DFT results

r2SCAN predicts that the (11-20) surface of Th2N2Se [P-3m1] (4.0 Å film) has an electron affinity χ of 2.38 eV.

PBEsol predicts that the (100) facet of AgCu3 intermetallic [#129] (4.1 Å film) has a N(E) within ~0.2 eV of EF of 0.309 states/eV per atom.